1. PtNaRbH2 (R3m, No. 160): MACE-MPA-0+D3(BJ) (machine-learned potential) volume 23.3 Å³ per atom
2. Zn2Ni3W (P4/mmm, No. 123): MACE-MPA-0 (machine-learned potential) volume 12.5 Å³ per atom